Simulation summary

LAK predicts that H_i in a supercell of a-SiO₂ between TaN(001) electrode slabs with an added 4.0 O per nm² (3.2 Å inside the electrode from interface 1, 8.0×10¹³ per cm²) (remark: one site in one model; only its sign was checked against measurements) has a ΔΦ_B,n (> 0 when the effective work function increases) of -0.08 eV.

PBEsol predicts that La_Ru in an amorphous Al₂O₃ stack between Ru(0001) electrodes (in the electrode's outer plane at interface 1, at a site bonded to 1 O + 9 Ru, 10.5×10¹³ per cm²) (remark: one site in one model; only its sign was checked against measurements) has a ΔΦ_B,n (> 0 when the effective work function increases) of 0.19 eV.